Ba3ScNp2O9 [Cm]
functional: DFT-r2SCAN
saturation magnetization: 0.049 T

Al2 Co2 Mn1 Pt2 Ti1 [P-4m2]
functional: DFT-r2SCAN
saturation magnetization: 0.75 T
spin polarization ratio at the Fermi level: 100 %

Co1 Mg1 Sc3 [P21/m]
functional: DFT-r2SCAN
saturation magnetization: 0.14 T
spin polarization ratio at the Fermi level: 37 %

Ti2MnCo9 [R3m]
functional: DFT-r2SCAN
saturation magnetization: 1.22 T
spin polarization ratio at the Fermi level: -29 %

Ag1 Br6 Ce1 Na2 [C2]
functional: r²SCAN+U
saturation magnetization: 0.037 T

ordered La2Mg0.5Zn0.5 [P4/mmm]
functional: DFT-r2SCAN
saturation magnetization: 0.10 T
spin polarization ratio at the Fermi level: 18 %

ordered Hf0.5Ti0.5Mn2 [R3m]
functional: DFT-r2SCAN
saturation magnetization: 0.52 T
spin polarization ratio at the Fermi level: 39 %

NbNi4Ir [F-43m]
functional: DFT-r2SCAN
saturation magnetization: 0.28 T
spin polarization ratio at the Fermi level: -11 %